Calculated properties

According to LAK on r²SCAN geometries, an In atom (bonded to 5 O; to 6 O without the defect; 2.46 Å from the defect) at an O vacancy holding one H (charge +1; as H on metal; the missing O was bonded to 4 In; nearest metals In at 2.3 Å, In at 2.4 Å, In at 2.5 Å, In at 2.5 Å and In at 3.0 Å) in amorphous form of In2O3 (remark: such values missed their lab check, which had only other elements; a learned potential made the glass; the sign means little, as η is near 1) has a ¹¹⁵In NQCC (C_Q) of -264 MHz.